{"compound": "t-HfO2 (101) slab in vacuum (P42/nmc, 3 cation layers)", "system": "indexing cell 3.6 Å × 3.6 Å × 5.2 Å, H2O uptake of 4 per 45 Å² per side", "method": "r²SCAN+rVV10", "remark": "not checked against measurements; it may have no barrier to the lower form; only metastable", "expansion (+) or contraction (−) of the 1–2 cation layer spacing relative to bulk (numbering starts at the outermost layer, both faces averaged) [%]": 1.7}
{"compound": "nonpolar o-phase (Pbcn) ZrO2 (001) film with 8 layers of metal ions and vacuum on both sides", "system": "hkl relative to a 5.0 Å × 5.6 Å × 5.2 Å cell, unpassivated", "method": "r²SCAN+rVV10", "remark": "this method missed its lab check; the Pbcn crystal isn't quite a minimum; the film left that phase as it relaxed, and what it became depends on the search", "expansion (+) or contraction (−) of the 1–2 cation layer spacing relative to bulk (numbering starts at the outermost layer, both faces averaged) [%]": -13.0, "expansion (+) or contraction (−) of the 2–3 cation layer spacing relative to bulk (numbering starts at the outermost layer, both faces averaged) [%]": 7.3, "expansion (+) or contraction (−) of the 3–4 cation layer spacing relative to bulk (numbering starts at the outermost layer, both faces averaged) [%]": -11.1, "expansion (+) or contraction (−) of the 4–5 cation layer spacing relative to bulk (numbering starts at the outermost layer, both faces averaged) [%]": 7.0}
{"compound": "unsupported 5-cation-layer Hf0.5Zr0.5O2 (001) slab cleaved from the monoclinic P21/c phase", "system": "alternating Hf/Zr atomic layers, clean surfaces", "method": "r²SCAN+rVV10", "remark": "this method missed its lab check", "Δd_1,2/d_bulk (cation layers counted from the higher-vacuum-level face) [%]": 1.8, "Δd_2,3/d_bulk (cation layers counted from the higher-vacuum-level face) [%]": 1.6, "Δd_3,4/d_bulk (cation layers counted from the higher-vacuum-level face) [%]": 1.5, "Δd_4,5/d_bulk (cation layers counted from the higher-vacuum-level face) [%]": 1.7}